We ran r2SCAN50+SOC on PbCa2SrTe3Se (Pm, No. 6) and found that its calculated Eg is 4.19 eV. When AgAu2Mo (P4/mmm, No. 123) is calculated with HISS+SOC, the calculated Eg is 0.00 eV. We ran GW (G₀W₀@r2SCAN) on CaK2I3Br (Cm, No. 8) and found that its calculated Eg is 6.07 eV. We ran HSE on AlGaZnS4 (I-4, No. 82) and found that its calculated Eg is 4.03 eV. When BeCaAsH (P3m1, No. 156) is calculated with DSH, the calculated Eg is 2.13 eV. We ran HSE on ordered Sn0.375Si0.125Ge0.5 (Cm, No. 8) (external pressure of 0.5 GPa) and found that its calculated Eg is 0.00 eV. When TeAsCl (P3m1, No. 156) is calculated with HSE06+D3, the calculated Eg is 1.76 eV. We ran r2SCAN+SOC on CrPb2 (I4/mmm) (remark: not the ground state) and found that its calculated Eg is 0.00 eV.